Within DFT (PBEsol), ZnSiO3 (zinc metasilicate) (space group Ibam) (C2/c before relaxation) is found to have a ΔEf of -2.29 eV/atom. In the lab, ZnSiO3 (phase not stated) shows a formation enthalpy of -1262 kJ/mol, or -2.616 eV/atom.
O1-nickel dioxide (-1.5% (0001) biaxial strain) was studied in PBE+D3(BJ) (remark: doubtful), where its lattice parameter c equals 4.451 Å.
WMo2C3 (space group P-6m2) (+2% [1-100] uniaxial strain, lateral dimensions fixed) was studied in r2SCAN meta-GGA, where its average distance from each atom to its closest neighbor equals 2.206 Å, its minimum distance from C to its nearest neighbors equals 2.205 Å and its largest C–ligand distance in the first coordination shell equals 2.222 Å.
Pb2HfRuO6 (space group C2/m) was studied in TPSS, where its magnetic moment per atom equals 0.20 μB per atom.
CsCl-type TaRu was studied in MACE-MPA-0 (machine-learned potential) (remark: doubtful: the cell is unstable against strain in DFT), where its c11 equals 131.6 GPa, its c12 equals 232.3 GPa and its c44 equals 42.65 GPa.
Within PBE+D3(BJ), SnPtS4 (space group P2/m) (+0.5% biaxial strain in the (100) plane) is found to have a lowest Γ-point phonon frequency excluding acoustic modes (imaginary reported as negative) of 100.6 1/cm.
Within DFT (PBE), CdZnTe2 (space group P3m1) is found to have a ΔEf of -0.45 eV/atom.
RbSnBr3 (rubidium tin bromide) (space group Pm-3m) (+1% (111) biaxial strain) was studied in PBE+D3(BJ)+SOC (remark: doubtful: the gap is so narrow that the bands may be inverted), where its reciprocal of the direction-averaged inverse hole effective mass equals 0.049 m0.
PtCo3Si4 (space group Amm2) was studied in MACE-MPA-0 (machine-learned potential), where its volume per atom equals 12.0 Å³/atom.
Within r2SCAN meta-GGA, Li2AuSn (space group F-43m) (-2.4% (111) biaxial strain) is found to have an electronic density of states near the Fermi level (within about 0.2 eV) of 0.237 states/eV per atom, a Fermi-surface average of vF of 10.83 10⁵ m/s, an E_strained − E_unstrained of 9.995 meV atom⁻¹ and an average in-plane stress (tensile positive) of -3.792 GPa.
Within DFT (PBEsol), CsCl-type AlRu is found to have an electronic density of states near the Fermi level (within about 0.2 eV) of 0.778 states/eV per atom and a Fermi-surface average of vF of 5.671 10⁵ m/s.
Within MACE-MPA-0 (machine-learned potential), Ga2BiBr (space group P-6m2) (remark: doubtful: it includes the strain energy of another functional's geometry) is found to have a ΔEf of -0.19 eV/atom.